Computed values

We ran WC on a (100)-oriented surface of Ni4Au2Sn7 [C2/m, #12] (d_slab = 13.2 Å) and found that its E_vac − E_F is 4.39 eV.
When a nanosheet of NiI3 [R-3, #148] (N = 2 layers) is calculated with DFT-LDA, the E_vac − E_F is 5.61 eV.
We ran DFT (PBEsol) on a (110)-oriented surface of Ca5PdAg4 [P4/mmm, #123] (d_slab = 7.6 Å) and found that its E_vac − E_F is 2.95 eV.
We ran DFT (r2SCAN) on the (110) surface of Hf4RuZn3 [P4/mmm] (6.9 Å film) and found that its E_vac − E_F is 4.35 eV.